Calculated properties

## Pu2F5 [Ibam]
r2SCAN+U results
net magnetic moment: 0.00 μB per atom

## Y2PdCu [P4/mmm]
r²SCAN results
volume: 21.1 Å³ per atom

## ScAgTe2 [P-421m, no. 113]
r2SCAN+rVV10 results
distance to the next valence band: 0.16 eV

## K2CuC2O6 [Fdd2, no. 43]
r2SCAN+U results
site moments (Cu): 0.69 μB

## La2SbO [P4/nmm, no. 129]
r2SCAN+rVV10 results
reflectance (450 nm): 35 %
reflectance (550 nm): 31 %
reflectance (633 nm): 24 %
reflectance (650 nm): 23 %

## C12H11Br2CuN3 [P21, no. 4]
r2SCAN+rVV10 results
bulk modulus: 12 GPa

## Sr2ScAlO5 [Cmc21]
r²SCAN results
energy above hull: 78 meV/atom
cohesive energy: 6.15 eV/atom
density: 4.48 g/cm³

## Al2Y7Te2 [Imm2, no. 44]
r²SCAN results
computed band gap with spin-orbit coupling: 0.00 eV

## RhCs3Cl6 [C2/m, no. 12]
r2SCAN+rVV10 shifted to the HSE06 gap results
onset of direct absorption at 1 per μm: 3.75 eV
computed onset above band gap: 0.13 eV
onset of direct absorption at 10 per μm: 5.01 eV
direct absorption at 589 nm: 0.00 per μm
efficiency of an ideal solar cell 0.5 μm thick by direct absorption: 0.4 %

## BaTbAgTe3 [Cmcm]
r2SCAN+rVV10 results
field gradient Vzz (Ag): 1.47 ×10²¹ V/m²
field gradient's asymmetry (Ag): 0.77
field gradient Vzz (Ba): -2.30 ×10²¹ V/m²
field gradient's asymmetry (Ba): 0.02
quadrupole coupling size (Ba): 13.1 MHz
highest NQR line (Ba): 6.57 MHz

## Al3V12Ti [Pmmm, no. 47]
r²SCAN results
mean Bader basin volume (Ti): 11.6 Å³
mean Bader basin volume (V): 13.9 Å³
mean Bader basin volume (Al): 15.2 Å³

## BiTb3Rb4S8 [R-3m, no. 166]
HSE results
remark: 4f levels left out
computed band gap with spin-orbit coupling: 2.97 eV

## Ti4Ni2As3 [Amm2]
r²SCAN results
mean interband ε2 from 800 to 2500 nm: 39

## Sn2Ti6O [I4/mmm, no. 139]
r²SCAN results
electrons per atom (filled shells, O 2p): 5.0
band centre from the Fermi level (filled shells, O 2p): -7.22 eV

## C10H18Cl4CuN4 [P-1]
r2SCAN+rVV10 results
volume: 10.6 Å³ per atom

## SrAgLiCl4 [Imma, no. 74]
r2SCAN+rVV10 results
nearest neighbours (Ag–Cl): 2.53 Å
nearest neighbours (Li–Cl): 2.62 Å
nearest neighbours (Sr–Cl): 2.85 Å